Relaxed structures from a DFT study of interstitial O near the interface of Al2SiO5 on GaN(0001)

They can include metastable forms and reference structures, such as a clean host or a free molecule. Learned potentials proposed many of the starting structures, and made any amorphous part.

A periodic cell (Al30Ga75H4N75O77Si15, charge +1, net moment 1 μB), relaxed in r2SCAN:
276
Lattice="11.4785 0 0 -0.4415 11.47 0 0.5053 -0.5656 23.5528" pbc="T T T"
N 1.031 10.132 0.031
N 3.593 0.897 0.102
N 0.46 1.669 0.056
N 2.686 3.885 0.063
N 8.258 5.482 0.066
N 10.31 7.84 0.07
N 9.43 10.903 0.061
Ga 3.486 7.609 0.283
Ga 8.481 0.718 0.511
Ga 5.39 1.443 0.541
Ga 7.556 3.72 0.51
Ga 10.651 2.981 0.616
Ga 1.467 5.24 0.632
Ga 10.006 5.975 0.637
N 4.679 6.211 0.597
Ga 7.109 6.907 0.623
Ga 5.903 9.812 0.56
Ga 2.837 10.563 0.607
Ga 2.222 2.156 0.69
Ga 4.392 4.319 0.729
Ga 0.568 8.363 0.685
Ga 9.004 9.137 0.697
Ga -0.297 11.392 0.704
N 8.488 0.671 2.49
N 5.417 1.407 2.517
N 7.6 3.727 2.505
N 6.824 6.814 2.535
N 5.863 9.836 2.529
N 2.286 2.169 2.63
N 10.688 2.968 2.578
N 1.471 5.282 2.589
N 9.874 6.028 2.584
O 3.571 7.616 2.628
N 0.583 8.332 2.609
N 8.976 9.101 2.62
N 2.772 10.592 2.571
N -0.326 11.364 2.628
N 4.494 4.399 2.656
Ga 5.009 6.247 2.953
Ga 6.74 0.158 3.185
Ga 3.648 0.918 3.212
Ga 8.915 2.459 3.178
Ga 5.868 3.181 3.21
Ga 11.167 4.74 3.225
Ga 8.09 5.491 3.19
Ga 10.282 7.811 3.245
Ga 7.198 8.586 3.22
Ga 4.111 9.392 3.229
Ga 9.373 10.892 3.233
Ga 0.523 1.687 3.254
Ga 2.735 3.951 3.266
Ga 1.835 7.035 3.277
Ga 1.014 10.115 3.26
N 4.959 6.289 5.02
N 6.73 0.163 5.142
N 8.931 2.452 5.136
N 8.059 5.509 5.141
N 3.636 0.918 5.171
N 0.539 1.685 5.202
N 5.852 3.21 5.157
N 2.737 3.973 5.201
N 11.153 4.745 5.17
N 1.874 7.049 5.194
N 10.275 7.819 5.186
N 7.172 8.582 5.159
N 4.084 9.341 5.16
N 0.994 10.112 5.2
N 9.372 10.878 5.177
Ga 4.525 4.52 5.743
Ga 6.7 6.782 5.743
Ga 11.575 -0.096 5.842
Ga 8.489 0.68 5.804
Ga 5.4 1.436 5.797
Ga 2.31 2.189 5.835
Ga 10.691 2.964 5.804
Ga 7.611 3.724 5.786
Ga 1.431 5.256 5.828
Ga 9.823 6.025 5.786
Ga 3.671 7.536 5.773
Ga 0.558 8.334 5.844
Ga 8.933 9.089 5.811
Ga 5.85 9.853 5.807
Ga 2.759 10.609 5.84
N 5.384 1.447 7.743
N 7.603 3.726 7.736
N 4.501 4.509 7.713
N 9.825 6.029 7.728
N 6.696 6.79 7.707
N 3.644 7.546 7.725
N 11.559 -0.1 7.802
N 8.491 0.682 7.753
N 2.301 2.189 7.799
N 10.694 2.967 7.756
N 1.429 5.268 7.767
N 0.559 8.344 7.789
N 8.925 9.086 7.761
N 5.831 9.859 7.753
N 2.744 10.601 7.798
Ga 8.042 5.53 8.316
Ga 6.717 0.183 8.368
Ga 3.642 0.913 8.414
Ga 0.52 1.687 8.414
Ga 8.931 2.465 8.393
Ga 5.818 3.244 8.359
Ga 2.752 3.994 8.396
Ga 11.143 4.753 8.375
Ga 4.941 6.271 8.402
Ga 1.889 7.053 8.397
Ga 10.263 7.814 8.377
Ga 7.15 8.567 8.378
Ga 4.075 9.308 8.417
Ga 9.34 10.863 8.432
Ga 0.974 10.125 8.467
N 8.054 5.546 10.246
N 6.708 0.213 10.298
N 5.803 3.26 10.31
N 11.15 4.753 10.325
N 1.879 7.056 10.335
N 10.278 7.807 10.315
N 7.132 8.565 10.327
N 3.637 0.906 10.383
N 0.497 1.684 10.385
N 8.936 2.486 10.358
N 2.723 3.988 10.374
N 4.92 6.254 10.366
N 4.069 9.287 10.364
N 9.292 10.862 10.402
N 0.945 10.156 10.473
Ga 5.402 1.462 10.941
Ga 2.286 2.184 10.906
Ga 7.582 3.793 10.865
Ga 9.81 6.035 10.87
Ga 6.699 6.773 10.907
Ga 5.83 9.877 10.934
Ga 8.434 0.712 10.989
Ga 10.689 3.003 10.986
Ga 4.485 4.498 11.039
Ga 1.42 5.297 10.966
Ga 0.552 8.314 10.95
Ga 8.898 9.027 11.023
Ga 2.783 10.572 11.035
Ga 11.462 -0.075 11.055
Ga 3.624 7.525 11.116
H 9.046 8.795 12.524
O 7.56 3.837 12.717
O 9.768 5.684 12.722
O 6.806 6.407 12.698
O 5.918 10.324 12.664
O 5.461 1.829 12.805
O 2.255 1.962 12.784
O 0.825 8.168 12.787
O 3.138 10.326 12.811
O 11.026 0.364 12.911
O 8.321 1.067 12.874
O 11.112 3.157 12.893
O 4.113 4.143 12.899
O 1.161 5.471 12.864
O 3.516 7.107 12.9
Al 7.11 2.276 13.435
Al 0.584 1.749 13.502
Al 11.124 4.838 13.494
Al 8.166 5.446 13.528
Al 3.874 2.202 13.612
Al 2.079 6.722 13.782
Al 9.463 0.149 13.929
O 8.047 10.085 14.129
Si 0.403 8.838 14.202
Si 6.359 10.057 14.16
Al 6.279 7.018 14.303
O 1.103 10.305 14.344
Si 2.693 10.711 14.272
Si 4.179 4.762 14.421
O 3.734 0.73 14.644
O 10.368 8.851 14.599
O 8.048 7.023 14.674
O 5.862 8.619 14.673
O 8.732 4.476 14.888
O 5.479 5.562 14.85
Al 8.706 8.626 15.009
O 7.072 2.393 15.119
O 3.924 3.249 15.116
O 2.877 5.551 15.081
O 1.102 7.609 15.108
O 6.366 -0.303 15.225
O 0.863 1.698 15.161
O 11.185 5.253 15.271
O 9.767 0.717 15.511
O 3.27 10.115 15.716
Si 9.754 4.741 16.032
Al 4.984 0.026 16.153
Al 0.964 0.769 16.548
Al 11.538 6.772 16.454
Si 6.631 2.484 16.614
O 8.46 9.19 16.591
O 5.164 1.716 16.808
Al 3.427 2.533 16.795
O 10.097 3.351 16.831
O 1.767 3.529 16.949
Al 2.749 5.127 16.926
O 0.659 10.525 16.889
O 9.689 6.097 16.966
Al 9.432 1.262 17.075
O 2.654 0.932 17.174
O 6.602 3.931 17.292
Al 2.524 10.542 17.326
O 1.459 6.236 17.426
O 11.093 8.127 17.467
O 7.713 1.63 17.585
O 3.913 6.645 17.612
Al 11.691 3.239 17.674
O 6.754 6.94 17.742
O 3.938 3.987 17.764
O 11.34 1.41 17.895
O 4.187 10.794 17.899
Si 0.315 9.401 18.039
Si 8.229 9.67 18.077
O 1.968 9.054 18.229
O 9.475 -0.26 18.253
Al 8.487 6.751 18.255
Si 5.327 6.961 18.445
Al 2.453 7.352 18.446
O 6.762 10.197 18.391
Al 5.475 4.093 18.604
O 8.656 8.374 18.981
Al 5.234 10 19.048
O 11.333 4.187 19.077
Al 10.804 0.207 19.319
O 8.816 5.332 19.324
O 4.771 8.296 19.254
O 11.235 10.201 19.28
Al 7.533 1.989 19.404
O 9.188 2.618 19.437
O 5.441 5.66 19.491
O 5.984 2.756 19.63
Si 9.824 4.149 19.684
O 2.181 6.972 20.053
O 7.796 0.732 20.686
O 10.715 0.995 20.912
O 5.491 10.245 20.873
O 6.344 7.568 21.192
O 1.689 -0.363 21.304
O 1.553 2.57 21.278
O 10.238 3.81 21.272
O 2.392 4.711 21.337
Al 5.538 5.933 21.334
O 9.446 7.217 21.33
O 3.01 9.218 21.298
O 8.112 9.836 21.314
O 7.605 3.054 21.386
O 0.325 8.598 21.444
Al 4.663 8.577 21.449
O 4.569 1.902 21.515
Al 9.27 2.173 21.465
O 5.026 4.23 21.534
O 0.408 6.02 21.483
Si 2.333 6.328 21.51
Si 6.911 10.864 21.515
Si 5.949 2.848 21.587
Al 0.572 4.157 21.59
Al 7.979 8.123 21.577
Al 0.859 1.053 21.746
Al 3.31 3.203 21.728
O 4.013 6.794 21.68
Si 1.56 9.626 21.8
Si 10.934 7.293 21.87
H 4.105 0.445 22.632
H 8.773 4.937 22.599
H 9.925 10.274 22.594
N 6.139 5.839 23.164
N 7.206 -0.385 23.294
N 9.409 1.908 23.381
N 2.216 6.514 23.392
N 6.257 2.67 23.474
N 11.756 4.128 23.518
N 7.84 8.113 23.52
N 4.672 8.776 23.459

A periodic cell (Al30Ga75H4N75O77Si15, charge +2, net moment 2 μB), relaxed in r2SCAN:
276
Lattice="11.4785 0 0 -0.4415 11.47 0 0.5053 -0.5656 23.5528" pbc="T T T"
N 3.592 0.919 0.039
N 0.447 1.658 0.035
N 10.284 7.85 0.037
N 1.007 10.141 0.04
N 9.411 10.924 0.049
N 2.634 3.879 0.081
N 8.165 5.538 0.064
N 4.523 6.116 0.396
Ga 8.463 0.744 0.487
Ga 5.399 1.464 0.512
Ga 3.423 7.664 0.542
Ga 5.887 9.842 0.544
Ga 10.674 3.001 0.627
Ga 7.567 3.741 0.554
Ga 1.416 5.261 0.618
Ga 9.954 5.995 0.605
Ga 7.071 6.984 0.647
Ga 0.545 8.357 0.649
Ga 2.822 10.573 0.593
Ga 2.193 2.13 0.699
Ga 4.387 4.226 0.704
Ga 8.998 9.157 0.688
Ga -0.32 11.392 0.716
N 8.476 0.686 2.471
N 5.399 1.43 2.489
N 7.594 3.743 2.518
N 6.743 6.828 2.543
N 5.856 9.863 2.517
N 2.283 2.172 2.621
N 10.694 2.979 2.578
N 4.491 4.438 2.622
N 1.45 5.294 2.573
N 9.842 6.042 2.559
O 3.585 7.594 2.587
N 0.577 8.333 2.581
N 8.958 9.104 2.61
N 2.763 10.603 2.555
N -0.339 11.372 2.63
Ga 6.733 0.185 3.18
Ga 3.643 0.925 3.219
Ga 8.917 2.466 3.179
Ga 5.859 3.19 3.212
Ga 11.141 4.755 3.224
Ga 8.07 5.512 3.194
Ga 5.007 6.222 3.154
Ga 10.269 7.82 3.238
Ga 7.179 8.611 3.23
Ga 4.113 9.43 3.233
Ga 9.356 10.901 3.233
Ga 0.517 1.692 3.268
Ga 2.718 3.964 3.255
Ga 1.796 7.034 3.29
Ga 1.003 10.119 3.256
N 6.723 0.174 5.132
N 8.926 2.461 5.128
N 5.84 3.22 5.147
N 8.049 5.523 5.135
N 4.948 6.29 5.089
N 4.078 9.344 5.149
N 3.632 0.922 5.165
N 0.535 1.69 5.203
N 2.733 3.979 5.184
N 11.146 4.757 5.159
N 1.873 7.057 5.19
N 10.273 7.828 5.174
N 7.164 8.591 5.16
N 0.991 10.116 5.19
N 9.366 10.886 5.17
Ga 8.486 0.688 5.807
Ga 5.394 1.442 5.804
Ga 2.306 2.193 5.843
Ga 10.686 2.973 5.806
Ga 7.607 3.732 5.788
Ga 4.51 4.502 5.784
Ga 1.425 5.26 5.832
Ga 9.82 6.036 5.792
Ga 6.714 6.797 5.779
Ga 3.651 7.559 5.811
Ga 8.933 9.098 5.816
Ga 5.843 9.865 5.816
Ga 2.75 10.617 5.849
Ga 11.571 -0.094 5.851
Ga 0.551 8.346 5.856
N 8.494 0.683 7.747
N 5.379 1.454 7.738
N 10.694 2.974 7.746
N 7.601 3.73 7.728
N 4.5 4.511 7.724
N 9.828 6.036 7.725
N 6.698 6.792 7.715
N 3.644 7.557 7.742
N 11.566 -0.102 7.804
N 2.302 2.196 7.796
N 1.43 5.273 7.76
N 0.565 8.353 7.793
N 8.93 9.088 7.756
N 5.825 9.862 7.752
N 2.746 10.607 7.797
Ga 8.048 5.531 8.324
Ga 6.716 0.192 8.365
Ga 3.638 0.915 8.433
Ga 0.517 1.691 8.415
Ga 8.934 2.468 8.392
Ga 5.819 3.244 8.373
Ga 2.75 4 8.41
Ga 11.144 4.755 8.381
Ga 4.942 6.276 8.418
Ga 1.887 7.055 8.414
Ga 10.27 7.819 8.389
Ga 7.154 8.573 8.378
Ga 4.069 9.321 8.447
Ga 9.346 10.864 8.442
Ga 0.986 10.133 8.499
N 8.066 5.545 10.244
N 6.705 0.218 10.281
N 8.94 2.484 10.345
N 5.806 3.26 10.313
N 11.158 4.75 10.322
N 1.89 7.052 10.34
N 10.299 7.809 10.321
N 7.141 8.561 10.31
N 3.631 0.908 10.393
N 0.494 1.687 10.371
N 2.734 4.001 10.37
N 4.931 6.256 10.366
N 4.065 9.293 10.393
N 9.305 10.853 10.409
N 0.974 10.163 10.505
Ga 5.397 1.461 10.947
Ga 2.279 2.2 10.899
Ga 7.59 3.79 10.862
Ga 9.822 6.035 10.874
Ga 6.71 6.774 10.906
Ga 5.841 9.875 10.913
Ga 8.435 0.705 10.976
Ga 10.689 3 10.994
Ga 1.425 5.295 10.977
Ga 0.574 8.317 10.973
Ga 8.903 9.018 11.025
Ga 11.479 -0.07 11.067
Ga 4.494 4.503 11.055
Ga 3.635 7.519 11.132
Ga 2.811 10.587 11.137
H 9.019 8.704 12.513
O 6.031 10.319 12.621
O 7.562 3.823 12.707
O 9.777 5.67 12.716
O 6.819 6.401 12.69
O 8.343 1.066 12.843
O 5.445 1.808 12.803
O 2.224 2.078 12.758
O 0.94 8.18 12.788
O 11.077 0.361 12.916
O 11.09 3.153 12.894
O 4.149 4.158 12.913
O 1.167 5.459 12.87
O 3.555 7.074 12.906
O 3.302 10.443 12.903
Al 7.105 2.249 13.406
Al 0.603 1.772 13.523
Al 11.127 4.828 13.501
Al 8.173 5.425 13.517
Al 3.857 2.237 13.607
Al 2.124 6.676 13.795
Al 9.497 0.163 13.9
Si 6.433 10.067 14.123
O 8.122 10.082 14.09
Si 0.531 8.835 14.216
Al 6.332 7.042 14.298
Si 4.254 4.771 14.442
Si 2.855 10.804 14.394
O 10.475 8.893 14.53
O 1.311 10.226 14.454
O 8.11 7.027 14.627
O 3.454 0.903 14.672
O 5.916 8.645 14.663
O 8.734 4.472 14.892
O 5.533 5.601 14.86
Al 8.816 8.617 14.901
O 7.12 2.383 15.077
O 4.068 3.258 15.134
O 2.914 5.508 15.09
O 1.142 7.556 15.113
O 6.438 -0.274 15.161
O 0.768 1.733 15.197
O 11.179 5.245 15.28
O 9.732 0.733 15.481
O 3.523 10.278 15.861
Si 9.745 4.762 16.036
Al 0.078 6.765 16.45
O 8.614 9.111 16.519
Al 5.57 -0.365 16.643
Al 1.023 0.82 16.576
Si 6.656 2.442 16.558
Al 3.595 2.392 16.724
O 5.287 1.535 16.843
O 10.074 3.379 16.886
Al 2.732 5.038 16.926
O 0.719 10.574 16.899
Al 9.477 1.401 16.996
O 1.728 3.516 16.97
O 9.686 6.123 16.963
O 6.597 3.903 17.194
O 2.65 0.985 17.307
O 1.448 6.183 17.433
Al 2.621 10.65 17.403
O 7.763 1.628 17.526
O 11.14 8.133 17.469
O 3.887 6.666 17.604
O 6.717 6.871 17.643
Al 11.687 3.249 17.726
O 3.968 3.9 17.726
O 6.504 10.136 17.764
O 11.269 1.399 17.896
Si 8.11 9.7 17.881
Si 0.364 9.426 18.007
Al 8.426 6.79 18.194
O 2.003 9.071 18.226
O 4.177 10.833 18.222
O 9.327 -0.285 18.252
Si 5.311 6.978 18.393
Al 2.418 7.341 18.414
Al 5.526 4.083 18.532
O 8.374 8.466 18.939
Al 10.714 0.151 19.25
O 11.29 4.114 19.196
Al 5.41 10.098 19.212
O 11.218 10.203 19.246
O 8.778 5.347 19.272
O 4.929 8.325 19.252
Al 7.495 1.748 19.355
O 5.404 5.64 19.425
O 9.11 2.577 19.489
O 6.15 2.841 19.629
Si 9.717 4.127 19.669
O 7.019 0.115 19.943
O 2.191 6.929 20.034
O 10.661 0.913 20.899
O 5.361 10.028 21.095
Al 5.777 5.95 21.183
O 6.425 7.576 21.203
O 1.778 -0.369 21.305
O 1.395 2.558 21.27
O 10.084 3.85 21.302
O 2.37 4.701 21.326
O 9.434 7.308 21.258
O 8.083 9.98 21.307
O 7.611 1.963 21.356
O 4.577 2.483 21.436
O 0.329 6.024 21.439
O 0.273 8.641 21.437
O 2.954 9.007 21.394
Al 9.403 2.161 21.507
Si 6.178 2.895 21.489
Al 0.455 4.223 21.508
O 6.569 4.456 21.491
Si 2.475 6.326 21.48
Al 8.007 8.24 21.524
Al 4.641 8.431 21.491
Si 6.748 10.857 21.459
O 4.137 6.634 21.585
Al 0.814 0.978 21.727
Al 3.032 3.144 21.775
Si 10.911 7.31 21.826
Si 1.546 9.593 21.81
H 4.051 0.371 22.571
H 8.641 5 22.596
H 9.914 10.289 22.582
N 7.177 -0.343 23.255
N 5.994 5.987 23.253
N 9.446 1.95 23.415
N 6.301 2.686 23.436
N 2.256 6.522 23.363
N 11.714 4.154 23.48
N 7.833 8.156 23.496
N 4.648 8.726 23.517

A periodic cell (Al30Ga75H4N75O77Si15), relaxed in r2SCAN:
276
Lattice="11.4785 0 0 -0.4415 11.47 0 0.5053 -0.5656 23.5528" pbc="T T T"
N 3.583 0.965 0.033
N 10.235 7.848 0.045
N 7.226 8.602 0.019
N 0.98 10.159 0.032
N 0.47 1.667 0.051
N 2.7 3.958 0.077
N 8.193 5.495 0.06
N 9.38 10.87 0.071
Ga 3.377 7.748 0.202
Ga 8.458 0.719 0.497
Ga 5.406 1.458 0.5
Ga 7.585 3.715 0.549
Ga 10.7 3.013 0.647
Ga 4.508 4.406 0.626
Ga 1.483 5.327 0.645
Ga 9.94 5.991 0.628
Ga 6.858 6.787 0.602
Ga 5.825 9.8 0.564
Ga 2.789 10.625 0.601
Ga 2.23 2.209 0.697
Ga 0.488 8.387 0.669
Ga 8.91 9.092 0.717
Ga -0.345 11.399 0.72
N 4.329 6.485 1.008
N 8.473 0.679 2.481
N 5.409 1.404 2.483
N 7.613 3.722 2.516
N 6.781 6.798 2.55
N 5.825 9.851 2.531
N 2.278 2.197 2.619
N 10.702 2.984 2.594
N 4.538 4.37 2.597
N 1.458 5.322 2.595
N 9.851 6.036 2.58
N 0.531 8.355 2.595
N 8.932 9.104 2.633
N 2.737 10.645 2.561
N -0.355 11.384 2.637
Ga 4.904 6.295 2.904
O 3.482 7.717 2.957
Ga 6.725 0.164 3.175
Ga 3.642 0.952 3.207
Ga 8.923 2.461 3.176
Ga 5.868 3.179 3.197
Ga 2.768 3.993 3.216
Ga 11.161 4.764 3.226
Ga 8.057 5.507 3.187
Ga 10.243 7.821 3.246
Ga 7.146 8.569 3.208
Ga 9.346 10.894 3.233
Ga 0.527 1.701 3.263
Ga 1.778 7.073 3.322
Ga 4.072 9.454 3.271
Ga 0.991 10.131 3.256
N 4.935 6.295 5.03
N 6.724 0.179 5.138
N 8.93 2.459 5.134
N 5.849 3.215 5.149
N 8.05 5.518 5.142
N 3.628 0.942 5.166
N 0.537 1.694 5.207
N 2.734 3.993 5.17
N 11.142 4.757 5.17
N 1.824 7.062 5.241
N 10.256 7.833 5.189
N 7.148 8.593 5.157
N 4.072 9.398 5.206
N 0.983 10.126 5.201
N 9.362 10.887 5.178
Ga 4.521 4.535 5.73
Ga 6.674 6.786 5.727
Ga 3.649 7.562 5.744
Ga 11.565 -0.087 5.845
Ga 8.483 0.691 5.801
Ga 5.393 1.45 5.793
Ga 2.311 2.217 5.825
Ga 10.686 2.977 5.798
Ga 7.605 3.733 5.776
Ga 1.424 5.264 5.827
Ga 9.812 6.036 5.785
Ga 8.91 9.097 5.804
Ga 5.839 9.872 5.817
Ga 0.534 8.355 5.865
Ga 2.742 10.64 5.857
N 5.377 1.459 7.739
N 10.692 2.979 7.748
N 7.602 3.732 7.728
N 4.501 4.516 7.704
N 9.828 6.041 7.728
N 6.695 6.795 7.697
N 3.641 7.564 7.719
N 11.558 -0.093 7.81
N 8.493 0.688 7.751
N 2.301 2.205 7.794
N 1.429 5.272 7.767
N 0.557 8.367 7.809
N 8.924 9.094 7.758
N 5.827 9.872 7.763
N 2.735 10.622 7.812
Ga 8.041 5.539 8.303
Ga 6.714 0.199 8.357
Ga 3.637 0.927 8.427
Ga 0.518 1.7 8.405
Ga 8.932 2.474 8.383
Ga 5.815 3.255 8.353
Ga 2.758 4.008 8.392
Ga 11.145 4.761 8.371
Ga 4.936 6.284 8.384
Ga 1.893 7.062 8.387
Ga 10.264 7.825 8.38
Ga 7.148 8.571 8.36
Ga 4.063 9.322 8.421
Ga 9.34 10.866 8.437
Ga 0.98 10.144 8.496
N 8.066 5.551 10.233
N 6.705 0.229 10.278
N 8.942 2.49 10.344
N 5.807 3.268 10.306
N 11.16 4.756 10.322
N 1.895 7.057 10.326
N 10.3 7.814 10.318
N 7.138 8.565 10.3
N 3.632 0.917 10.395
N 0.496 1.693 10.371
N 2.739 4.006 10.365
N 4.931 6.26 10.351
N 4.063 9.298 10.378
N 9.301 10.855 10.419
N 0.972 10.171 10.509
Ga 7.589 3.797 10.849
Ga 5.398 1.471 10.94
Ga 2.282 2.209 10.893
Ga 9.821 6.04 10.86
Ga 6.708 6.778 10.886
Ga 5.838 9.881 10.892
Ga 8.431 0.714 10.973
Ga 10.69 3.007 10.986
Ga 4.497 4.511 11.042
Ga 1.43 5.302 10.959
Ga 0.579 8.319 10.953
Ga 8.898 9.015 11.017
Ga 11.478 -0.064 11.061
Ga 3.639 7.523 11.113
Ga 2.814 10.591 11.12
H 8.993 8.644 12.496
O 6.012 10.333 12.604
O 7.562 3.838 12.699
O 9.783 5.681 12.708
O 6.828 6.414 12.675
O 8.337 1.091 12.842
O 5.447 1.82 12.801
O 2.226 2.1 12.756
O 0.969 8.174 12.766
O 11.079 0.377 12.912
O 11.091 3.162 12.894
O 4.159 4.167 12.916
O 1.183 5.458 12.865
O 3.574 7.08 12.896
O 3.309 10.439 12.886
Al 7.101 2.271 13.413
Al 0.607 1.784 13.518
Al 11.135 4.84 13.487
Al 8.177 5.435 13.505
Al 3.86 2.249 13.605
Al 2.148 6.67 13.786
Al 9.497 0.189 13.889
O 8.134 10.099 14.02
Si 6.446 10.084 14.096
Si 0.55 8.827 14.188
Al 6.339 7.054 14.276
Si 4.276 4.773 14.446
O 1.325 10.219 14.433
Si 2.867 10.804 14.375
O 10.491 8.886 14.473
O 3.454 0.901 14.649
O 8.115 7.041 14.618
O 5.935 8.66 14.641
O 5.559 5.606 14.85
Al 8.83 8.636 14.846
O 8.737 4.485 14.881
O 6.467 -0.264 15.148
O 7.087 2.428 15.083
O 4.082 3.261 15.139
O 2.948 5.523 15.099
O 1.156 7.551 15.093
O 0.778 1.729 15.192
O 11.186 5.251 15.266
O 9.722 0.757 15.469
O 3.545 10.28 15.838
Si 9.752 4.759 16.027
Al 0.093 6.753 16.433
O 8.64 9.231 16.423
Al 5.601 -0.363 16.634
Al 1.05 0.809 16.563
Si 6.654 2.453 16.58
Al 3.605 2.406 16.747
O 5.289 1.528 16.838
O 10.102 3.363 16.838
O 1.779 3.508 16.942
O 0.749 10.564 16.865
Al 9.485 1.393 17.005
Al 2.78 5.043 16.953
O 9.687 6.113 16.958
O 6.588 3.902 17.239
O 2.674 0.974 17.3
O 1.468 6.18 17.41
O 11.159 8.135 17.424
Al 2.65 10.64 17.387
O 7.763 1.608 17.509
Al 0.241 3.235 17.674
O 3.907 6.633 17.678
O 6.528 10.11 17.744
O 3.994 3.89 17.76
O 6.702 6.771 17.81
Si 8.149 9.703 17.831
O 11.308 1.389 17.87
Si 0.383 9.423 17.974
O 9.358 -0.275 18.233
Al 8.441 6.733 18.25
O 2.022 9.062 18.195
O 4.209 10.805 18.204
Al 2.418 7.333 18.413
Al 5.542 4.067 18.621
Si 5.299 6.893 18.564
O 8.447 8.449 18.827
O 11.328 4.101 19.127
Al 10.746 0.158 19.243
Al 5.455 10.093 19.206
O 11.239 10.201 19.208
O 8.846 5.303 19.275
O 4.929 8.303 19.339
Al 7.555 1.716 19.368
O 9.18 2.534 19.405
O 6.2 2.78 19.626
Si 9.778 4.073 19.643
O 5.307 5.575 19.599
O 7.103 0.064 19.935
O 2.17 6.937 20.024
O 10.694 0.894 20.899
O 5.347 10.05 21.059
O 1.756 -0.376 21.285
O 7.698 1.934 21.317
O 1.435 2.559 21.293
O 10.151 3.785 21.271
O 2.322 4.724 21.32
O 9.377 7.289 21.273
O 6.341 7.478 21.319
O 2.909 9.014 21.335
O 8.039 9.846 21.32
O 4.634 2.658 21.411
O 6.796 4.443 21.425
O 0.284 6.025 21.412
Al 4.614 8.448 21.405
O 0.23 8.635 21.442
Al 9.457 2.122 21.547
Si 6.279 2.916 21.515
Al 5.719 5.821 21.511
Si 2.344 6.349 21.492
Si 6.764 10.806 21.468
Al 0.473 4.217 21.581
Al 0.844 0.987 21.748
O 4.046 6.659 21.702
Al 7.92 8.131 21.672
Al 3.063 3.205 21.79
Si 10.858 7.307 21.841
Si 1.514 9.588 21.805
H 4.042 0.392 22.565
H 8.658 4.942 22.593
H 9.892 10.23 22.605
N 7.19 -0.375 23.25
N 2.124 6.582 23.307
N 9.488 1.918 23.433
N 6.355 2.62 23.396
N 4.599 8.866 23.425
N 11.75 4.171 23.518
N 5.779 5.461 23.453
